BaSiN₂ (Cmce, no. 64) | AMSET without the carriers' screening of phonons (r²SCAN's bands fitted to HSE06's, with spin-orbit coupling) | share of polar phonons in the pure crystal's scattering of holes at 600 K 97 % | ratio of the best axis's peak power factor with holes at 600 K by AMSET to the worst axis's at that doping 11.6 | peak power factor with holes at 600 K by AMSET along the best axis 9.9 μW/(cm K²) | conductivity with 10¹⁹ holes per cm³ at 600 K by AMSET 4 S/cm | mobility with 10¹⁹ holes per cm³ at 600 K by AMSET 3 cm²/(V s)
tetradymite Bi₂Te₂S, temperature: 600, carriers: holes, doping: 19 | r²SCAN | share of polar phonons in the pure crystal's scattering of holes at 600 K 88 % | rate at which polar phonons scatter holes in the pure crystal at 600 K 139.7 per ps | holes' deformation potential 4.7 eV | electronic permittivity, as AMSET was given it 17.7
LaMg₂ZnP₃ (P6₃/mmc, no. 194) | AMSET without the carriers' screening of phonons (r²SCAN's bands fitted to HSE06's, with spin-orbit coupling) | share of polar phonons in the pure crystal's scattering of holes at 600 K 96 % | ratio of the best axis's peak power factor with holes at 600 K by AMSET to the worst axis's at that doping 65.8 | peak power factor with holes at 600 K by AMSET along the best axis 12.2 μW/(cm K²) | conductivity with 10¹⁹ holes per cm³ at 600 K by AMSET 18 S/cm | mobility with 10¹⁹ holes per cm³ at 600 K by AMSET 11 cm²/(V s)
Na₂CdTeS (P3m1, no. 156) | AMSET without the carriers' screening of phonons (r²SCAN's bands fitted to HSE06's, with spin-orbit coupling) | share of polar phonons in the pure crystal's scattering of holes at 600 K 95 % | ratio of the best axis's peak power factor with holes at 600 K by AMSET to the worst axis's at that doping 2.6 | peak power factor with holes at 600 K by AMSET along the best axis 4.3 μW/(cm K²) | conductivity with 10¹⁹ holes per cm³ at 600 K by AMSET 11 S/cm | mobility with 10¹⁹ holes per cm³ at 600 K by AMSET 7 cm²/(V s)
CuMg₂GaTe₄ (I4̄2m, no. 121) | AMSET without the carriers' screening of phonons (r²SCAN's bands fitted to HSE06's, with spin-orbit coupling) | share of polar phonons in the pure crystal's scattering of holes at 600 K 96 % | ratio of the best axis's peak power factor with holes at 600 K by AMSET to the worst axis's at that doping 1.1 | peak power factor with holes at 600 K by AMSET along the best axis 14.6 μW/(cm K²) | conductivity with 10¹⁹ holes per cm³ at 600 K by AMSET 34 S/cm | mobility with 10¹⁹ holes per cm³ at 600 K by AMSET 21 cm²/(V s)
K₂Pd₃Se₄ (Fddd, no. 70) | AMSET without the carriers' screening of phonons (r²SCAN's bands fitted to HSE06's, with spin-orbit coupling) | share of polar phonons in the pure crystal's scattering of holes at 600 K 96 % | ratio of the best axis's peak power factor with holes at 600 K by AMSET to the worst axis's at that doping 26.9 | peak power factor with holes at 600 K by AMSET along the best axis 11.0 μW/(cm K²) | conductivity with 10¹⁹ holes per cm³ at 600 K by AMSET 7 S/cm | mobility with 10¹⁹ holes per cm³ at 600 K by AMSET 4 cm²/(V s)
CaSb₂Te₄ (R3̄m, no. 166) | AMSET without the carriers' screening of phonons (r²SCAN's bands fitted to HSE06's, with spin-orbit coupling) | share of polar phonons in the pure crystal's scattering of holes at 600 K 94 % | ratio of the best axis's peak power factor with holes at 600 K by AMSET to the worst axis's at that doping 5.2 | peak power factor with holes at 600 K by AMSET along the best axis 5.6 μW/(cm K²) | conductivity with 10¹⁹ holes per cm³ at 600 K by AMSET 34 S/cm | mobility with 10¹⁹ holes per cm³ at 600 K by AMSET 21 cm²/(V s)
Bi₄Al₂S₉ (P3̄c1, no. 165) | AMSET without the carriers' screening of phonons (r²SCAN's bands fitted to HSE06's, with spin-orbit coupling) | share of polar phonons in the pure crystal's scattering of holes at 600 K 99 % | ratio of the best axis's peak power factor with holes at 600 K by AMSET to the worst axis's at that doping 2.1 | peak power factor with holes at 600 K by AMSET along the best axis 3.8 μW/(cm K²) | conductivity with 10¹⁹ holes per cm³ at 600 K by AMSET 19 S/cm | mobility with 10¹⁹ holes per cm³ at 600 K by AMSET 12 cm²/(V s)
chalcopyrite BeGeP₂ | AMSET without the carriers' screening of phonons (r²SCAN's bands fitted to HSE06's, with spin-orbit coupling) | share of polar phonons in the pure crystal's scattering of holes at 600 K 82 % | ratio of the best axis's peak power factor with holes at 600 K by AMSET to the worst axis's at that doping 1.0 | peak power factor with holes at 600 K by AMSET along the best axis 62.7 μW/(cm K²) | conductivity with 10¹⁹ holes per cm³ at 600 K by AMSET 120 S/cm | mobility with 10¹⁹ holes per cm³ at 600 K by AMSET 75 cm²/(V s)
CdZn₂O₃ (Cc, no. 9) | AMSET without the carriers' screening of phonons (r²SCAN's bands fitted to HSE06's, with spin-orbit coupling) | share of polar phonons in the pure crystal's scattering of holes at 600 K 80 % | ratio of the best axis's peak power factor with holes at 600 K by AMSET to the worst axis's at that doping 1.1 | peak power factor with holes at 600 K by AMSET along the best axis 13.0 μW/(cm K²) | conductivity with 10¹⁹ holes per cm³ at 600 K by AMSET 5 S/cm | mobility with 10¹⁹ holes per cm³ at 600 K by AMSET 3 cm²/(V s)
Y2Se2S (Immm) | AMSET without the carriers' screening of phonons (r²SCAN's bands fitted to HSE06's, with spin-orbit coupling) | share of polar phonons in the pure crystal's scattering of holes at 600 K 99 % | ratio of the best axis's peak power factor with holes at 600 K by AMSET to the worst axis's at that doping 2.8 | peak power factor with holes at 600 K by AMSET along the best axis 3.9 μW/(cm K²) | conductivity with 10¹⁹ holes per cm³ at 600 K by AMSET 18 S/cm | mobility with 10¹⁹ holes per cm³ at 600 K by AMSET 11 cm²/(V s)
CdBeTe₂ (I4̄2d, no. 122) | AMSET without the carriers' screening of phonons (r²SCAN's bands fitted to HSE06's, with spin-orbit coupling) | share of polar phonons in the pure crystal's scattering of holes at 600 K 95 % | ratio of the best axis's peak power factor with holes at 600 K by AMSET to the worst axis's at that doping 1.1 | peak power factor with holes at 600 K by AMSET along the best axis 13.1 μW/(cm K²) | conductivity with 10¹⁹ holes per cm³ at 600 K by AMSET 39 S/cm | mobility with 10¹⁹ holes per cm³ at 600 K by AMSET 24 cm²/(V s)